First-principles data

When Sr2MnReO6 (P21/c) is measured, the saturation moment per atom is 0.28 μB (double perovskite, 4.2 K, at 5 T). Calculations on Sr2MnReO6 (P21/c) with r2SCAN yield a net moment of 0.4 μB/atom.
Calculations on AgVF₆ (R-3, rhombohedral) with r2SCAN yield a net moment of 0.0 μB/atom.
With r2SCAN+rVV10, we obtain for RbHgScF₆ (Pmmm, orthorhombic) a density of 4.30 g/cm³, an energy above competing phases of 104 meV/atom and a cohesive energy of 4.31 eV/atom.
Calculations on Pb₂MnSiO₆ (C2/c, monoclinic) with r2SCAN+U yield a volume of 13 Å³/atom.
With r2SCAN+rVV10, we obtain for Rb₃K₅Be₈O₁₂ (Pm, monoclinic) a net moment of 0.0 μB/atom.
With r2SCAN+U, we obtain for Fr3Ni2Cl7 (Cmmm) an energy of formation of -1.6 eV/atom.
Calculations on Li2MgSiO4 (I-4) with r2SCAN yield a net moment of 0.0 μB/atom.
Calculations on KNaCaSn (P-3m1, trigonal) with r2SCAN yield an energy of formation of -0.4 eV/atom.
Calculations on KPtF₃ (Pm-3m, cubic) with r2SCAN yield a volume of 16 Å³/atom.
Calculations on LiNbN2 (R-3m) with TASK yield a theoretical excess of the least direct gap over the band gap in TASK of 0.40 eV.
With r2SCAN, we obtain for CaRuP (P4/nmm, tetragonal) a shear modulus of 47 GPa and a Young's modulus of 114 GPa.
Calculations on Mn₃F₈ (C2/m, monoclinic) with r2SCAN+U+rVV10 yield a theoretical least direct gap of 1.04 eV.
With r2SCAN, we obtain for LuRuO₄ (P2/c, monoclinic) a density of 8.01 g/cm³, an energy above competing phases of 23 meV/atom and a cohesive energy of 5.92 eV/atom.
With r2SCANh, we obtain for HfOF₂ (Pnma, orthorhombic) a theoretical least direct gap of 6.92 eV, a theoretical band gap with spin-orbit coupling of 6.83 eV, a density of 7.67 g/cm³ and an energy above competing phases of 67 meV/atom.
With r2SCAN+U, we obtain for Fe₅O₈ (C2/m, monoclinic) a largest atomic moment of 3.88 μB, a magnetisation of 0.33 T and a lead of parallel spins over the best other order of -254 meV per magnetic atom.
Calculations on BaHf(BO₃)₂ (R-3c, rhombohedral) with r2SCAN yield a shear modulus of 38 GPa and a Young's modulus of 101 GPa.